Computed values

| crystal | theory | cohesive energy by AFQMC [eV per atom] | share of the cohesive energy that comes from correlation [%] | experiment |
|---|---|---|---|---|
| CsCl-type SrTe | AFQMC on cohesion (with the RPA's size correction) | 3.76 | 34 | SrTe (Fm-3m): cohesive energy = 3.58 eV per atom |